DFT results

formula & case & functional & remark & result \\
\hline
amorphous HfO2 with 6.7 F per nm² & bis(ethylcyclopentadienyl)ruthenium adsorbed on a full inhibitor layer of aniline (bound by aniline → aniline*; 3.3 per nm²), 1.19 nm² cell & transition-state theory on optB88-vdW//r2SCAN+rVV10 & not checked against measurements; one patch of a glass that a learned potential made; the slab has a lower form; with estimated vibrations & Arrhenius activation energy for molecular desorption (250 °C) 0.97 eV; log10 k$_{des}$ (k$_{des}$ in s⁻¹) for desorption of the intact molecule at 150 °C 6.7; log10 k$_{des}$ (k$_{des}$ in s⁻¹) for desorption of the intact molecule at 250 °C 8.9; log10 k$_{des}$ (k$_{des}$ in s⁻¹) for desorption of the intact molecule at 350 °C 10.4 \\
amorphous WO$_{3}$ with 4.1 × 10¹⁴ OH/cm² (model of W native oxide) & H2O adsorbed on a full inhibitor layer of butylphosphonic acid (bound by BuPO3H2 + OH* → PC4H10O3* + H2O; 1.4 per nm²), simulation cell cross-section 1.46 nm² & transition-state theory on HSE06-D3(BJ)//r2SCAN+rVV10 & r2SCAN+rVV10 missed its lab check on layers' densities and losses; one patch of a glass that a learned potential made & Arrhenius activation energy for molecular desorption (250 °C) 0.51 eV; log10 k$_{des}$ (k$_{des}$ in s⁻¹) for desorption of the intact molecule at 150 °C 10.4; log10 k$_{des}$ (k$_{des}$ in s⁻¹) for desorption of the intact molecule at 250 °C 11.6; log10 k$_{des}$ (k$_{des}$ in s⁻¹) for desorption of the intact molecule at 350 °C 12.3; log10 k$_{des}$ (k$_{des}$ in s⁻¹) for desorption of the intact molecule at 450 °C 12.9 \\
dehydrated amorphous SiO$_{2}$ with 1.4 free OH groups per nm² and strained, exposed Si atoms & bis(ethylcyclopentadienyl)ruthenium adsorbed on a full inhibitor layer of (dimethylamino)trimethylsilane (bound by SiMe3(NMe2) → SiC3H9* + C2H6N*; 0.7 per nm²), simulation cell cross-section 1.45 nm² & transition-state theory on r2SCAN+rVV10 & not checked against measurements; one patch of a glass that a learned potential made; the slab has a lower form; with estimated vibrations & Arrhenius activation energy for molecular desorption (250 °C) 0.94 eV; base-10 logarithm of the Arrhenius A factor for non-dissociative desorption in s⁻¹ at 250 °C 18.2; log10 k$_{des}$ (k$_{des}$ in s⁻¹) for desorption of the intact molecule at 150 °C 7.1; log10 k$_{des}$ (k$_{des}$ in s⁻¹) for desorption of the intact molecule at 250 °C 9.2; log10 k$_{des}$ (k$_{des}$ in s⁻¹) for desorption of the intact molecule at 350 °C 10.7 \\
a-Al$_{2}$O$_{3}$ slab with 7.2 surface OH per nm² & MoO2Cl2 adsorbed on a full inhibitor layer of (dimethylamino)dimethyl(3,3,3-trifluoropropyl)silane (bound by SiMe2(C2H4CF3)(NMe2) + H* → SiC5H10F3* + C2H7N; 1.8 per nm²), less one molecule per cell,, simulation cell cross-section 1.11 nm² & transition-state theory on rev-vdW-DF2//r2SCAN+rVV10 & not checked against measurements; one patch of a glass that a learned potential made; the slab has a lower form; with estimated vibrations & Arrhenius activation energy for molecular desorption (400 °C) 1.32 eV; log10 k$_{des}$ (k$_{des}$ in s⁻¹) for desorption of the intact molecule at 250 °C 5.0; log10 k$_{des}$ (k$_{des}$ in s⁻¹) for desorption of the intact molecule at 400 °C 7.9; log10 k$_{des}$ (k$_{des}$ in s⁻¹) for desorption of the intact molecule at 550 °C 9.7 \\
pristine TiC(100) & tricarbonyl(trimethylenemethane)ruthenium adsorbed, simulation cell cross-section 1.21 nm² & transition-state theory on r2SCAN+rVV10 & not checked against measurements; a lower, reacted state exists & Arrhenius activation energy for molecular desorption (250 °C) 1.68 eV; base-10 logarithm of the Arrhenius A factor for non-dissociative desorption in s⁻¹ at 250 °C 20.2; log10 k$_{des}$ (k$_{des}$ in s⁻¹) for desorption of the intact molecule at 150 °C 0.2; log10 k$_{des}$ (k$_{des}$ in s⁻¹) for desorption of the intact molecule at 250 °C 4.1; log10 k$_{des}$ (k$_{des}$ in s⁻¹) for desorption of the intact molecule at 350 °C 6.6; log10 k$_{des}$ (k$_{des}$ in s⁻¹) for desorption of the intact molecule at 450 °C 8.5 \\
clean W(110) & MoCl5 adsorbed on a full inhibitor layer of butylsilane (bound by SiH3(nBu) → SiC4H11* + ½ H2; 4.7 per nm²), less one molecule per cell,, simulation cell cross-section 1.48 nm² & transition-state theory on rev-vdW-DF2//r2SCAN+rVV10 & not checked against measurements; the adsorbed precursor is ionized, so this holds only at about one per cell; the reference layer relaxed to a lower form; with estimated vibrations & Arrhenius activation energy for molecular desorption (400 °C) 1.51 eV; log10 k$_{des}$ (k$_{des}$ in s⁻¹) for desorption of the intact molecule at 250 °C 2.3; log10 k$_{des}$ (k$_{des}$ in s⁻¹) for desorption of the intact molecule at 400 °C 5.6; log10 k$_{des}$ (k$_{des}$ in s⁻¹) for desorption of the intact molecule at 550 °C 7.6 \\
clean Ru(0001) & HfCl4 adsorbed on a full inhibitor layer of acetone (bound by acetone → C3H5O* + ½ H2; 4.4 per nm²), less one molecule per cell,, simulation cell cross-section 1.57 nm² & transition-state theory on optB88-vdW//r2SCAN+rVV10 & not checked against measurements; with estimated vibrations & Arrhenius activation energy for molecular desorption (250 °C) 1.36 eV; log10 k$_{des}$ (k$_{des}$ in s⁻¹) for desorption of the intact molecule at 150 °C 1.4; log10 k$_{des}$ (k$_{des}$ in s⁻¹) for desorption of the intact molecule at 250 °C 4.5; log10 k$_{des}$ (k$_{des}$ in s⁻¹) for desorption of the intact molecule at 350 °C 6.6 \\
pristine TiN(100) & MoCl5 adsorbed on a full inhibitor layer of benzoic acid (bound by PhCOOH → C7H5O2* + ½ H2; 5.6 per nm²), less one molecule per cell,, simulation cell cross-section 1.78 nm² & transition-state theory on r2SCAN+rVV10 & not checked against measurements; each molecule is taken to wait as the bound ion; the adsorbed precursor is ionized, so this holds only at about one per cell; with estimated vibrations & Arrhenius activation energy for molecular desorption (400 °C) 1.92 eV; base-10 logarithm of the Arrhenius A factor for non-dissociative desorption in s⁻¹ at 400 °C 16.8; log10 k$_{des}$ (k$_{des}$ in s⁻¹) for desorption of the intact molecule at 250 °C -1.7; log10 k$_{des}$ (k$_{des}$ in s⁻¹) for desorption of the intact molecule at 400 °C 2.5; log10 k$_{des}$ (k$_{des}$ in s⁻¹) for desorption of the intact molecule at 550 °C 5.1 \\
native oxide of Co metal (wurtzite CoO(0001) model, 5.7 bridging OH groups per nm²) & MoCl5 adsorbed on a full inhibitor layer of 3-hexyne (bound by hexyne + H* → C6H11*; 2.8 per nm²), simulation cell cross-section 1.40 nm² & transition-state theory on HSE06-D3(BJ)//r2SCAN+rVV10 & not checked against measurements; its electronic state is in doubt; the adsorbed precursor is ionized, so this holds only at about one per cell; with estimated vibrations & Arrhenius activation energy for molecular desorption (400 °C) 0.46 eV; log10 k$_{des}$ (k$_{des}$ in s⁻¹) for desorption of the intact molecule at 250 °C 12.1; log10 k$_{des}$ (k$_{des}$ in s⁻¹) for desorption of the intact molecule at 400 °C 13.1 \\
native oxide of molybdenum, modeled as amorphous MoO$_{3}$ with 4.1 OH per nm² & bis(ethylcyclopentadienyl)ruthenium adsorbed on a full inhibitor layer of pyridine (bound by pyridine → C5H4N* + H*; 2.0 per nm²), less one molecule per cell,, simulation cell cross-section 1.46 nm² & transition-state theory on HSE06-D3(BJ)//r2SCAN+rVV10 & not checked against measurements; one patch of a glass that a learned potential made; with estimated vibrations & Arrhenius activation energy for molecular desorption (250 °C) 0.86 eV; log10 k$_{des}$ (k$_{des}$ in s⁻¹) for desorption of the intact molecule at 150 °C 8.0; log10 k$_{des}$ (k$_{des}$ in s⁻¹) for desorption of the intact molecule at 250 °C 10.0; log10 k$_{des}$ (k$_{des}$ in s⁻¹) for desorption of the intact molecule at 350 °C 11.3 \\
hydroxyl-covered hexagonal La$_{2}$O$_{3}$(0001) (OH coverage 10.0 nm⁻²) & MoCl5 adsorbed on a full inhibitor layer of aniline (bound by aniline + OH* → C6H6N* + H2O; 3.3 per nm²), simulation cell cross-section 1.20 nm² & transition-state theory on HSE06-D3(BJ)//r2SCAN+rVV10 & not checked against measurements; the adsorbed precursor is ionized, so this holds only at about one per cell; the slab has a lower form; the surface has many forms, and lower ones may exist; with estimated vibrations & Arrhenius activation energy for molecular desorption (400 °C) 1.12 eV; log10 k$_{des}$ (k$_{des}$ in s⁻¹) for desorption of the intact molecule at 250 °C 5.7; log10 k$_{des}$ (k$_{des}$ in s⁻¹) for desorption of the intact molecule at 400 °C 8.2; log10 k$_{des}$ (k$_{des}$ in s⁻¹) for desorption of the intact molecule at 550 °C 9.7 \\
uncovered cubic TaN(100) in a distorted form & MoCl5 adsorbed on a full inhibitor layer of pyridine (bound by pyridine → C5H4N* + ½ H2; 5.2 per nm²), less one molecule per cell,, simulation cell cross-section 1.54 nm² & transition-state theory on optB88-vdW//r2SCAN+rVV10 & not checked against measurements; each molecule is taken to wait as the bound ion; its electronic state is in doubt; the adsorbed precursor is ionized, so this holds only at about one per cell; the ideal slab's distortion is peculiar to this cell; with estimated vibrations & Arrhenius activation energy for molecular desorption (400 °C) 2.08 eV; log10 k$_{des}$ (k$_{des}$ in s⁻¹) for desorption of the intact molecule at 250 °C -3.2; log10 k$_{des}$ (k$_{des}$ in s⁻¹) for desorption of the intact molecule at 400 °C 1.3; log10 k$_{des}$ (k$_{des}$ in s⁻¹) for desorption of the intact molecule at 550 °C 4.1 \\